{"formula": "Pb2TiRuO6", "sg": "P4/mmm", "xc": "LDA", "elastic constant C33 [GPa]": 375.9, "elastic constant C44 [GPa]": 81.73, "VRH Poisson's ratio": 0.316, "polycrystalline P-wave velocity [km s⁻¹]": 5.982, "transverse sound velocity v_t of the polycrystalline aggregate [km s⁻¹]": 3.101, "Θ_D (elastic) [K]": 455.2}
{"formula": "cobalt nickel tin sulfide (Co₂NiSn₂S₂)", "sg": "No. 12", "xc": "PBE", "electronic density of states near the Fermi level (within about 0.2 eV) [states/eV per atom]": 0.546, "spin polarisation of the electronic states near the Fermi level [%]": 9.80, "largest local magnetic moment (spin contribution) [Bohr magnetons]": 0.669}
{"formula": "AuAg₃ intermetallic", "sg": "No. 194", "xc": "EAM (force field)", "relative total energy (R3̄m phase taken as zero) [meV atom⁻¹]": 18.46}
{"formula": "WPb₃O₅BrCl", "sg": "No. 63", "case": "(010)-plane biaxial strain: -3%", "xc": "PBEsol0", "calculated lowest direct band-gap energy E_dir [eV]": 4.258}